According to rev-vdW-DF2, BOC(CH3)(CHC(CH3)(O))* on Cu(111) (remark: this method missed its lab check) has an E_f (vs. BH3(g), H2O(g), CH4(g), H2(g)) of 4.13 eV.
At the RPBE//rev-vdW-DF2 level, adsorbed Ni(CH2CHCH) on NiAl(110) (mixed Al/Ni termination, Al(CH3) precoverage 6.4 nm⁻²) (A = 0.94 nm²) (remark: the same calculation in rev-vdW-DF2 missed its lab check on clean surfaces; the layer rearranges into a higher form than its reference, and a lower one may exist; an adsorbed state may be short-lived) shows a formation energy relative to Ni(s), CH4(g) and H2(g) of 5.95 eV and a ΔΔE_ads vs. clean surface (positive = weaker binding) of 1.11 eV.